{"compound": "gas-phase ion-pair process e⁻ + BCl2(NCO) → BCl2⁺ + NCO⁻ + e⁻", "method": "ωB97M-V//ωB97X-D3(BJ)", "remark": "not checked against measurements", "thermochemical threshold at 0 K [eV]": 9.47}
{"compound": "gas-phase dissociative electron attachment e⁻ + GeMe(CF3) → GeMe + CF3⁻", "method": "ωB97M-V//ωB97X-D3(BJ)", "remark": "not checked against measurements", "thermochemical threshold at 0 K [eV]": 1.02}
{"compound": "polar dissociation of an isolated OsF3 molecule to OsF2⁺ and F⁻ by electron impact", "method": "r2SCAN-D4//ωB97X-D3(BJ)", "remark": "not checked against measurements", "thermochemical threshold at 0 K [eV]": 10.61}
{"compound": "gas-phase electron-impact dissociative ionization CH2FCH2 + e⁻ → CH2⁺ + CH2F + 2e⁻", "system": "parent molecule: 2-fluoroethyl radical", "method": "B2GP-PLYP-D3(BJ)//ωB97X-D3(BJ)", "remark": "not checked against measurements", "thermochemical threshold at 0 K [eV]": 14.48}
{"compound": "the gas-phase dissociative electron attachment e⁻ + Zr(MeCp)2Me(OMe) → Zr(MeCp)2(OMe) + CH3⁻", "method": "B2GP-PLYP-D3(BJ)//ωB97X-D3(BJ)", "remark": "not checked against measurements", "thermochemical threshold at 0 K [eV]": 2.58}
{"compound": "the gas-phase ion-pair formation e⁻ + ZnEtCl → ZnCl⁻ + C2H5⁺ + e⁻", "method": "ωB97M-V//ωB97X-D3(BJ)", "remark": "not checked against measurements", "thermochemical threshold at 0 K [eV]": 8.79}
{"compound": "gas-phase ion-pair formation e⁻ + [Al(NMe2)3]2 → Al(NMe2)3⁺ + Al(NMe2)3⁻ + e⁻", "method": "B2GP-PLYP-D3(BJ)//ωB97X-D3(BJ)", "remark": "not checked against measurements", "thermochemical threshold at 0 K [eV]": 9.87}
{"compound": "gas-phase dissociative ionization e⁻ + ZrCl3(NHMe) → ZrCl2(NHMe)⁺ + Cl + 2 e⁻", "method": "ωB97M-V//ωB97X-D3(BJ)", "remark": "not checked against measurements", "thermochemical threshold at 0 K [eV]": 11.93}
{"compound": "dissociative attachment process e + WCl3Br → Cl + WCl2Br⁻ in the gas phase", "method": "PBE0-D3(BJ)//ωB97X-D3(BJ)", "remark": "not checked against measurements", "thermochemical threshold at 0 K [eV]": 1.99}
{"compound": "gas-phase ion-pair formation e⁻ + InMe2(O2CH) → InMe2⁺ + O2CH⁻ + e⁻", "method": "B2GP-PLYP-D3(BJ)//ωB97X-D3(BJ)", "remark": "not checked against measurements", "thermochemical threshold at 0 K [eV]": 7.00}
{"compound": "gas-phase dissociative electron attachment e⁻ + Si(OEt) → Si⁻ + OEt", "method": "ωB97M-V//ωB97X-D3(BJ)", "remark": "not checked against measurements; a structure keeps a stray imaginary mode", "thermochemical threshold at 0 K [eV]": 3.25}
{"compound": "gas-phase ion-pair formation e⁻ + PH2(iPr) → PH2⁻ + iPr⁺ + e⁻", "method": "r2SCAN-D4//ωB97X-D3(BJ)", "remark": "not checked against measurements", "thermochemical threshold at 0 K [eV]": 8.80}
{"compound": "gas-phase dissociative ionization e⁻ + Rh(MeCp)(C2H4)2 → Rh(MeCp)(C2H4) + C2H4⁺ + 2 e⁻", "method": "r2SCAN-D4//ωB97X-D3(BJ)", "remark": "not checked against measurements", "thermochemical threshold at 0 K [eV]": 11.95}
{"compound": "the gas-phase dissociative electron attachment e⁻ + ReO2F → ReO2 + F⁻", "method": "PBE0-D3(BJ)//ωB97X-D3(BJ)", "remark": "not checked against measurements", "thermochemical threshold at 0 K [eV]": 2.62}
{"compound": "gas-phase dissociative ionization e⁻ + BMe2F → BMe2 + F⁺ + 2 e⁻", "method": "ωB97M-V//ωB97X-D3(BJ)", "remark": "not checked against measurements", "thermochemical threshold at 0 K [eV]": 24.78}
{"compound": "gas-phase dissociative electron attachment e⁻ + ZrMeCl3 → ZrMeCl2⁻ + Cl", "method": "ωB97M-V//ωB97X-D3(BJ)", "remark": "not checked against measurements; a ground state's spin is unsure", "thermochemical threshold at 0 K [eV]": 4.00}
{"compound": "gas-phase electron-impact dissociative ionization TaCl3Br2 + e⁻ → Br⁺ + TaCl3Br + 2e⁻", "method": "r2SCAN-D4//ωB97X-D3(BJ)", "remark": "not checked against measurements", "thermochemical threshold at 0 K [eV]": 14.90}
{"compound": "reaction IrF6(g) + e⁻ → IrF5(g) + F⁻(g)", "method": "ωB97M-V//ωB97X-D3(BJ)", "remark": "not checked against measurements; includes a large, rough spin-orbit shift", "thermochemical threshold at 0 K [eV]": -0.48}
{"compound": "polar dissociation of an isolated ScHCl2 molecule to ScCl2⁺ and H⁻ by electron impact", "method": "r2SCAN-D4//ωB97X-D3(BJ)", "remark": "not checked against measurements", "thermochemical threshold at 0 K [eV]": 9.23}
{"compound": "gas-phase dissociative electron attachment e⁻ + SiMeI → SiI + CH3⁻", "method": "PBE0-D3(BJ)//ωB97X-D3(BJ)", "remark": "not checked against measurements", "thermochemical threshold at 0 K [eV]": 3.01}
{"compound": "dissociative electron ionisation of isolated CH2ClCH2Cl to CH2ClCH2⁺ + Cl + 2e⁻ (cation rearranged)", "system": "parent molecule: 1,2-dichloroethane", "method": "r2SCAN-D4//ωB97X-D3(BJ)", "thermochemical threshold at 0 K [eV]": 11.08}
{"compound": "dissociative attachment process e + RuHCl3 → H + RuCl3⁻ in the gas phase", "method": "CCSD(T)//ωB97X-D3(BJ)", "remark": "not checked against measurements; a large triples correction; a ground state's spin is unsure", "thermochemical threshold at 0 K [eV]": -1.44}
{"compound": "the gas-phase dissociative ionization e⁻ + NiHBr → NiBr + H⁺ + 2 e⁻", "method": "PBE0-D3(BJ)//ωB97X-D3(BJ)", "remark": "not checked against measurements", "thermochemical threshold at 0 K [eV]": 15.95}
{"compound": "gas-phase dissociative ionization e⁻ + TiCp(OH)2 → TiCp(OH)⁺ + OH + 2 e⁻", "method": "r2SCAN-D4//ωB97X-D3(BJ)", "remark": "not checked against measurements", "thermochemical threshold at 0 K [eV]": 11.00}
{"compound": "gas-phase dissociative ionization e⁻ + Sr(C5Me5)2 → Sr(C5Me5)⁺ + C5Me5 + 2 e⁻", "method": "r2SCAN-D4//ωB97X-D3(BJ)", "remark": "not checked against measurements", "thermochemical threshold at 0 K [eV]": 7.74}
{"compound": "the gas-phase ion-pair formation e⁻ + MoCl3(OtBu) → MoCl2(OtBu)⁺ + Cl⁻ + e⁻", "method": "ωB97M-V//ωB97X-D3(BJ)", "remark": "not checked against measurements", "thermochemical threshold at 0 K [eV]": 7.51}
{"compound": "gas-phase dissociative ionization e⁻ + BMe2(OSiH3) → BMe(OSiH3)⁺ + CH3 + 2 e⁻", "method": "CCSD(T)//ωB97X-D3(BJ)", "remark": "not checked against measurements", "thermochemical threshold at 0 K [eV]": 9.88}
{"compound": "reaction TeCl3(g) + e⁻ → TeCl2(g) + Cl⁻(g)", "method": "r2SCAN-D4//ωB97X-D3(BJ)", "remark": "not checked against measurements", "thermochemical threshold at 0 K [eV]": -1.65}
{"compound": "gas-phase dissociative electron attachment e⁻ + InCl2(NEt2) → InCl(NEt2)⁻ + Cl", "method": "ωB97M-V//ωB97X-D3(BJ)", "remark": "not checked against measurements", "thermochemical threshold at 0 K [eV]": 1.25}
{"compound": "polar dissociation of an isolated RuHCl2 molecule to RuHCl⁺ and Cl⁻ by electron impact", "method": "ωB97M-V//ωB97X-D3(BJ)", "remark": "not checked against measurements", "thermochemical threshold at 0 K [eV]": 8.70}
{"compound": "gas-phase dissociative ionization e⁻ + Ru(allyl)(CO) → Ru(CO) + allyl⁺ + 2 e⁻", "method": "PBE0-D3(BJ)//ωB97X-D3(BJ)", "remark": "not checked against measurements", "thermochemical threshold at 0 K [eV]": 11.00}
{"compound": "the gas-phase dissociative electron attachment e⁻ + SeCl(NMe2) → Se(NMe2) + Cl⁻", "method": "PBE0-D3(BJ)//ωB97X-D3(BJ)", "remark": "not checked against measurements", "thermochemical threshold at 0 K [eV]": -0.95}